We ran PBEsol+DMFT on orthorhombic Sc3Mn2IrSnGe2 (Amm2, no. 38) and found that its largest long-lived d-shell local moment in the paramagnetic state is 3.280 Bohr magnetons and its largest instantaneous d-shell magnetic moment is 3.481 Bohr magnetons.